Simulation summary

| crystal | case | method | remark | molecular adsorption energy (negative if bound) [eV] |
|---|---|---|---|---|
| disordered RuO₂ layer on Ru(0001), with 3.8 OH per nm² (a model of ruthenium's native oxide) | MoO2Br2 adsorbed, slab cell with a surface area of 1.57 nm² | rev-vdW-DF2//r2SCAN+rVV10 | not checked against measurements; includes a change of the surface's moments; its electronic state is in doubt; one patch of a glass that a learned potential made; the adsorbed molecule has a nearly broken bond | -1.68 |
| a-HfO₂ slab with 6.7 surface OH per nm² | HfCl4 adsorbed on a full inhibitor layer of imidazole (bound by imidazole + OH* → C3H3N2* + H2O; 3.3 per nm²), slab cell with a surface area of 1.19 nm² | ωB97M-V//r2SCAN+rVV10 | not checked against measurements; one patch of a glass that a learned potential made | -2.32 |
| clean TiN(100) surface | MoCl5 adsorbed on a full inhibitor layer of octylphosphonic acid (bound by OctPO3H2 → PC8H18O3* + ½ H2; 5.0 per nm²), less one molecule per cell,, slab cell with a surface area of 1.78 nm² | rev-vdW-DF2//r2SCAN+rVV10 | not checked against measurements; the adsorbed precursor is ionized, so this holds only at about one per cell | -1.25 |
| a-SiO₂ slab with 4.1 surface OH per nm² | MoCl5 adsorbed on a full inhibitor layer of phenol (bound by phenol + OH* → C6H5O* + H2O; 4.1 per nm²), less one molecule per cell,, slab cell with a surface area of 1.45 nm² | HSE06-D3(BJ)//r2SCAN+rVV10 | not checked against measurements; one patch of a glass that a learned potential made; the slab has a lower form | -0.81 |
| W(110), with half a layer of O in threefold hollows (2×1) | tricarbonyl(trimethylenemethane)ruthenium adsorbed, 1.13 nm² cell | optB88-vdW//r2SCAN+rVV10 | not checked against measurements; a bond of the adsorbed molecule is much longer than in the gas; a lower, reacted state exists | -0.75 |
| pristine Ru(0001) | bis(ethylcyclopentadienyl)ruthenium adsorbed on a full inhibitor layer of butyltrihydroxysilane (bound by Si(nBu)(OH)3 → SiC4H11O3* + ½ H2; 5.1 per nm²), less one molecule per cell,, slab cell with a surface area of 1.57 nm² | optB88-vdW//r2SCAN+rVV10 | not checked against measurements; the reference layer relaxed to a lower form | -0.79 |
| pristine Co(0001) | bis(acetylacetonato)dicarbonylruthenium adsorbed, slab cell with a surface area of 1.47 nm² | RPBE//r2SCAN+rVV10 | not checked against measurements; crowded by its periodic images; the adsorbed molecule has a nearly broken bond | 2.53 |
| bare Cu(111) | Si(NCO)4 adsorbed, 0.88 nm² cell | rev-vdW-DF2//r2SCAN+rVV10 | this method missed its lab check on desorption | -0.54 |
| pristine Mo(110) | triisobutylaluminium adsorbed on a full inhibitor layer of (dimethylamino)trimethylsilane (bound by SiMe3(NMe2) → SiC5H14N* + ½ H2; 2.0 per nm²), less one molecule per cell,, slab cell with a surface area of 1.54 nm² | r2SCAN+rVV10 | not checked against measurements | -2.25 |
| a-Al₂O₃ slab with 7.2 surface OH per nm² | bis(acetylacetonato)dioxomolybdenum adsorbed on a full inhibitor layer of (dimethylamino)trimethylsilane (bound by SiMe3(NMe2) + H* → SiC3H9* + C2H7N; 2.7 per nm²), slab cell with a surface area of 1.11 nm² | optB88-vdW//r2SCAN+rVV10 | not checked against measurements; one patch of a glass that a learned potential made; the slab has a lower form | -1.17 |
| a-Si₃N₄ with 4.3 NH₂/nm² and 4.3 NH/nm² | (cyclopentadienyl)tris(dimethylamido)hafnium adsorbed on a full inhibitor layer of octylphosphonic acid (bound by OctPO3H2 + NH2* → PC8H18O3* + NH3; 4.3 per nm²), less one molecule per cell,, slab cell with a surface area of 1.16 nm² | ωB97M-V//r2SCAN+rVV10 | not checked against measurements; one patch of a glass that a learned potential made; the reference layer relaxed to a lower form; the slab has a lower form | -0.85 |
| GaN(0001), with OH on three in four of the top Ga atoms and H2O on the rest | bis(ethylcyclopentadienyl)ruthenium adsorbed, 1.05 nm² cell | rev-vdW-DF2//r2SCAN+rVV10 | not checked against measurements; the polar slab has an unscreened field; the slab has a lower form | -0.68 |
| pristine Pt(111) | H2 adsorbed on a full inhibitor layer of pyridine (bound by pyridine → C5H4N* + ½ H2; 4.2 per nm²), slab cell with a surface area of 1.67 nm² | rev-vdW-DF2//r2SCAN+rVV10 | r2SCAN+rVV10 missed its lab check on layers' densities and losses | -0.04 |
| amorphous WO3 with 4.1 OH per nm² (a model of tungsten's native oxide) | MoO2Cl2 adsorbed on a full inhibitor layer of butylphosphonic acid (bound by BuPO3H2 + OH* → PC4H10O3* + H2O; 1.4 per nm²), 1.46 nm² cell | optB88-vdW//r2SCAN+rVV10 | not checked against measurements; includes a rearrangement of the surface; one patch of a glass that a learned potential made | -0.83 |
| Si₀.₅Ge₀.₅(100) with OH on each dimer's Si and H on its Ge, on alternate sides of the row | tricarbonyl(trimethylenemethane)ruthenium adsorbed, slab cell with a surface area of 1.22 nm² | r2SCAN+rVV10 | not checked against measurements; one random arrangement of the alloy | -0.63 |
| product state of O-H* + Mo(C₆H₆)₂ → O-Mo(C₆H₆)(C₆H₆·H)* on amorphous Ta₂O₅ with 4.7 OH per nm² | H2 adsorbed, slab cell with a surface area of 1.27 nm² | rev-vdW-DF2//r2SCAN+rVV10 | not checked against measurements; one patch of a glass that a learned potential made; the slab has a lower form | -0.07 |
| Si(100)(2×1) saturated with one NH₂/H pair per dimer (all NH₂ on one side of the row) | Mo(CO)6 adsorbed, slab cell with a surface area of 1.18 nm² | r2SCAN+rVV10 | not checked against measurements | -0.49 |
| bare W-terminated (0001) WC | MoF6 adsorbed, slab cell with a surface area of 0.88 nm² | optB88-vdW//r2SCAN+rVV10 | not checked against measurements | -2.65 |
| pristine Rh(111) | tricarbonyl(trimethylenemethane)ruthenium adsorbed on a full inhibitor layer of (dimethylamino)trimethylsilane (bound by SiMe3(NMe2) → SiC5H14N* + ½ H2; 2.0 per nm²), slab cell with a surface area of 0.99 nm² | optB88-vdW//r2SCAN+rVV10 | not checked against measurements; its electronic state is in doubt; r2SCAN+rVV10's magnetism here may be an artefact | -0.92 |